crystal & symmetry & case & functional & remark & top optical phonon [cm-1] \\
\hline
TiAsCl & P3m1, #156 & +3% biaxial strain in the (0001) plane & DFT-LDA & without LO-TO splitting & 317 \\